Calculated properties

- Ni2Pd7Te in C2/m: r²SCAN formation energy from the elements -0.06 eV/atom
- Sn2(PO4)F in P21, no spin: r2SCAN+rVV10 formation energy from the elements -2.10 eV/atom
- YRhZnSi in Pnnm, No. 58: r²SCAN formation energy from the elements -0.79 eV/atom
- CrAgGe2 in P4/mmm, No. 123: r²SCAN volumetric mass density 7.75 g/cm3, signed distance to the hull of all other phases (positive above) 102 meV/atom, cohesive energy Ec 3.43 eV/atom, DOS at EF 0.26 per eV per atom